At the r2SCAN meta-GGA level, Pd20Y3Ge6 in Fm-3m, No. 225 shows a 4d orbital population per Y atom (occupied states) of 1.8, an Y 4d-band center vs. EF (occupied states) of -2.92 eV, a 4d orbital population per Pd atom (occupied states) of 9.3, a Pd 4d-band center vs. EF (occupied states) of -3.11 eV, a 4s orbital population per Ge atom (occupied states) of 1.3 and a Ge 4s-band center vs. EF (occupied states) of -9.95 eV.
According to HSE06 + spin-orbit coupling, CoAsS in Pmn2_1, No. 31 has an electron effective mass m* of 0.81 m₀.
According to r2SCAN meta-GGA, ZnAgCa in C2/m, No. 12 has a distance between nearest zinc atoms of 2.58 Å, a nearest-neighbour Ag–Zn distance of 2.65 Å and a nearest-neighbour Ca–Ag distance of 3.17 Å.
At the r2SCAN meta-GGA level, Ru2NiLa4 in Fdd2, No. 43 shows an ωp of 1.63 eV, a Fermi velocity vF (rms) of 2.00 ×10⁵ m/s, a λ × ρ0 of 39.8 ×10⁻¹⁶ Ω m², a smallest intraband plasma frequency of 1.62 eV, a maximum plasma frequency of 1.65 eV and a product of resistivity and electron mean free path along the most favourable axis of 38.5 ×10⁻¹⁶ Ω m².
According to r2SCAN meta-GGA, Cu6GeMoS8 in P6_3mc, No. 186 has a C11 of 105 GPa, a C12 of 48.6 GPa, a C13 of 42.7 GPa, a C33 of 122 GPa and a C44 of 25.6 GPa.
At the r2SCAN meta-GGA level, Ni12ScB6 in R-3m, No. 166 shows a magnitude of the B quadrupole coupling constant of 0.613 MHz and a highest B NQR frequency of 0.320 MHz.
At the r2SCAN meta-GGA level, InRu5Sc6 in Immm, No. 71 shows an imaginary dielectric function ε2 (interband only) at 0.5 eV of 81, an imaginary dielectric function ε2 (interband only) at 0.75 eV of 71, an imaginary dielectric function ε2 (interband only) at 1 eV of 35, an imaginary dielectric function ε2 (interband only) at 1.25 eV of 21, an imaginary dielectric function ε2 (interband only) at 1.5 eV of 17 and an imaginary dielectric function ε2 (interband only) at 2 eV of 14.
According to r2SCAN meta-GGA, CrVHf in Imma, No. 74 has a net magnetization of 0.00 μ_B/atom.
At the r2SCAN meta-GGA level, In3La8 in C2/m, No. 12 shows a La-5d N(EF) per eV per La atom of 1.04, a La-4f N(EF) per eV per La atom of 0.11, an In-5s N(EF) per eV per In atom of 0.019 and an In-5p N(EF) per eV per In atom of 0.30.
According to r2SCAN meta-GGA, InPdRu2Sc4 in R-3m, No. 166 has an ωp of 3.76 eV, a Fermi velocity vF (rms) of 5.20 ×10⁵ m/s, a λ × ρ0 of 19.7 ×10⁻¹⁶ Ω m², a smallest intraband plasma frequency of 3.58 eV, a maximum plasma frequency of 3.84 eV and a product of resistivity and electron mean free path along the most favourable axis of 18.9 ×10⁻¹⁶ Ω m².
According to r2SCAN meta-GGA, O3-TiLiS2 has a ⟨q_Bader⟩(Li) of 0.90 e, a ⟨q_Bader⟩(Ti) of 1.73 e and a ⟨q_Bader⟩(S) of -1.32 e.
At the r2SCAN meta-GGA level, La8C8Cl5 in P2_1/c, No. 14 shows a distance between nearest carbon atoms of 1.35 Å, a nearest-neighbour La–C distance of 2.43 Å and a nearest-neighbour La–Cl distance of 2.96 Å.